Calculated properties

We ran LDA on CeB6 (Pm-3m) (remark: doubtful: it includes the strain energy of another functional's geometry) and found that its heat of formation is -0.5 eV per atom. When CeB6 (Pm-3m) is measured, the formation enthalpy is -351.6 kJ/mol (298 K).

When a neutral N vacancy in Ti4C3N (Pm-3m) (32-atom cell, from the pure elements) is calculated with r²SCAN, the E$_{f}$ is 3.3 eV.

We ran PBE on B2 NiAl(110) surface (Pm$\bar{3}$m) (12.2 Å thick layer) and found that its electronic density of states near the Fermi level (within about 0.2 eV) is 0.479 states/eV per atom.

When the neutral $\mathrm{Zr_{i}}$ defect in ZrS$_{2}$ (zirconium sulfide) (P2$_{1}$/c) (24-atom host supercell, S-rich regime) is calculated with r2SCAN+SOC (remark: doubtful: it includes the strain energy of another functional's geometry), the E$_{f}$ is 4.5 eV.

We ran PBE on the $\mathrm{Br_{Cl}}$ defect in NaCl (sodium chloride) (substituted fraction x = 1/16) and found that its substitution energy E$_{sub}$ is 0.4 eV.

We ran PBE on the neutral $\mathrm{Ag_{Hf}}$ defect (next to 4 Ag and 8 Hf) in intermetallic Hf$_{2}$AgCd (P4mm) ((001)-oriented, in-plane biaxial strain of -1.5%, supercell size 32 atoms) and found that its average displacement of first-nearest-neighbor atoms away from the defect site is -0.020 Å and its displacement d$_{max}$ of the most displaced host atom is 0.053 Å.

We ran PBE on Ti$_{3}$InO$_{6}$ (titanium indium oxide) (R3) and found that its crystal density is 5.190 g/cm3, its ⟨d$_{NN}$⟩ is 2.021 Å, its a is 5.249 Å, its lattice constant c is 14.26 Å, its mean In–neighbor distance (6 nearest neighbors) is 2.232 Å and its mean Ti–neighbor distance (6 nearest neighbors) is 2.071 Å.

When the neutral $\mathrm{Va_{Ga}}$ defect in In$_{2}$GaAlN$_{4}$ (indium gallium aluminum nitride) (Pm) (32-atom simulation cell) is calculated with PBE, the calculated maximum gap around the Fermi energy is 0.525 eV.

We ran SevenNet-0 (machine-learned potential) on GaNO$_{4}$ (I$\bar{4}$) and found that its heat of formation is -0.6 eV per atom.

When the (101) surface of BaRu$_{2}$P$_{2}$ (barium ruthenium phosphide) (I4/mmm) (3.8 Å thick layer) is calculated with PBE (remark: doubtful: it includes the strain energy of another functional's geometry), the surface energy is 1.4 J m⁻².

When the neutral $\mathrm{Be_{Ni}}$ defect in intermetallic BeTiNi$_{2}$ (P4/mmm) (32-atom simulation cell) is calculated with PBEsol, the average displacement of first-nearest-neighbor atoms away from the defect site is 0.035 Å and the displacement d$_{max}$ of the most displaced host atom is 0.060 Å.

When a neutral B vacancy in AlB2-type TaB2 (P6/mmm) (24-atom cell, Ta-rich) is calculated with PBEsol, the E$_{f}$ is -1.2 eV.